Calculated properties

rhombohedral Bi2PbS2Se2 [R-3m]
functional: r²SCAN+rVV10
energy separation between the two highest valence bands: 0.77 eV

monoclinic Y2Ti2O7 (yttrium dititanate) [P21]
functional: DFT (r2SCAN)
energy separation between the two highest valence bands: 0.01 eV

trigonal AcAlO6Se [P312]
functional: DFT (r2SCAN)
energy separation between the two highest valence bands: 0.15 eV

monoclinic NaLuPdO3 (sodium lutetium palladium oxide) [C2/m]
functional: DFT (r2SCAN)
energy separation between the two highest valence bands: 0.27 eV

rhombohedral Ca2PbUO6 (calcium lead uranium oxide) [R3]
functional: DFT (r2SCAN)
energy separation between the two highest valence bands: 0.80 eV

monoclinic CClNaO2 [C2/m]
functional: DFT (r2SCAN)
energy separation between the two highest valence bands: 0.00 eV

rhombohedral ScBe3As3 (scandium beryllium arsenide) [R-3]
functional: DFT (r2SCAN)
energy separation between the two highest valence bands: 0.00 eV

orthorhombic Rb2ZnCl4 (rubidium tetrachlorozincate) [Pnma]
functional: r²SCAN+rVV10
energy separation between the two highest valence bands: 0.00 eV

SeS2 [P1]
functional: r²SCAN+rVV10
energy separation between the two highest valence bands: 0.62 eV

orthorhombic CsNa2Cl3 (cesium sodium chloride) [Immm]
functional: r²SCAN+rVV10
energy separation between the two highest valence bands: 0.05 eV

monoclinic CuInHfSe3 (copper indium hafnium selenide) [P21/m]
functional: DFT (r2SCAN)
energy separation between the two highest valence bands: 0.02 eV

orthorhombic Ca2NiC4 (calcium nickel carbide) [Ibam]
functional: DFT (r2SCAN)
energy separation between the two highest valence bands: 0.00 eV

Cs3Cu2Br5 [Pnma]
functional: r²SCAN+rVV10
energy separation between the two highest valence bands: 0.00 eV

rhombohedral Ag3SSe3V [R3m]
functional: r²SCAN+rVV10
energy separation between the two highest valence bands: 0.06 eV

Cu10Hg3Zn2Sn5S20 [C2]
functional: DFT (r2SCAN)
energy separation between the two highest valence bands: 0.00 eV

orthorhombic KNa2AgBr4 (potassium sodium silver bromide) [Cmcm]
functional: r²SCAN+rVV10
energy separation between the two highest valence bands: 0.00 eV

cubic KI (potassium iodide) [Pm-3m]
functional: r²SCAN+rVV10
energy separation between the two highest valence bands: 1.40 eV

monoclinic C4H4Br2O4 [P21/c]
functional: r²SCAN+rVV10
energy separation between the two highest valence bands: 0.02 eV

Rb2K2BeP2 [R-3m]
functional: r²SCAN+rVV10
energy separation between the two highest valence bands: 0.06 eV

cubic Ca6TiO8 (calcium titanium oxide) [Fm-3m]
functional: DFT (r2SCAN)
energy separation between the two highest valence bands: 0.00 eV

Na3LaSm2Se6 [C2/m]
functional: r²SCAN+rVV10
energy separation between the two highest valence bands: 0.00 eV

rhombohedral O12PdRb2Te3 [R-3m]
functional: DFT (r2SCAN)
energy separation between the two highest valence bands: 0.00 eV

tetragonal Br4I2PdRb2 [I4/mmm]
functional: r²SCAN+rVV10
energy separation between the two highest valence bands: 0.00 eV

monoclinic HoPtF7 (holmium platinum fluoride) [P21/c]
functional: DFT (r2SCAN)
energy separation between the two highest valence bands: 0.00 eV

tetragonal Cl2F2InRb [P4/mmm]
functional: r²SCAN+rVV10
energy separation between the two highest valence bands: 0.25 eV

monoclinic CaCd2O6Te [P21/c]
functional: DFT (r2SCAN)
energy separation between the two highest valence bands: 0.00 eV

Rb3CaPb2Cl9 [P-3m1]
functional: r²SCAN+rVV10
energy separation between the two highest valence bands: 1.40 eV

trigonal AlBaGeH [P3m1]
functional: DFT (r2SCAN)
energy separation between the two highest valence bands: 0.00 eV

K3ErBi2Te6 [C2/m]
functional: r²SCAN+rVV10
energy separation between the two highest valence bands: 0.02 eV

orthorhombic Cs2CaTe2 (cesium calcium telluride) [Ibam]
functional: r²SCAN+rVV10
energy separation between the two highest valence bands: 0.25 eV

monoclinic ordered Rb0.5Li1.5Se [C2/m]
functional: DFT (r2SCAN)
energy separation between the two highest valence bands: 0.08 eV

orthorhombic calcium bismuth tantalate
functional: DFT (r2SCAN)
energy separation between the two highest valence bands: 0.00 eV